DFT results

free pair of neutral silicon and copper atoms, most stable electronic state found, E = 0 for the dissociated atoms | scalar-relativistic PBE0 (remark: not checked against measurements) | interaction energy (1.1 Å apart): 33.47 eV | interaction energy (1.2 Å apart): 20.91 eV | interaction energy (1.3 Å apart): 12.93 eV | interaction energy (1.4 Å apart): 7.690 eV | interaction energy (1.5 Å apart): 4.205 eV | interaction energy (1.6 Å apart): 1.722 eV
wz-GaN with a cation-site Y concentration of 25%, σ = 0, Ga36Y12N48 SQS (one configuration), homogeneous P reversal, wurtzite → h-BN-like → inverted wurtzite | HSE06 on r²SCAN+rVV10 geometries (remark: not checked against measurements) | switching barrier: 313.3 meV per formula unit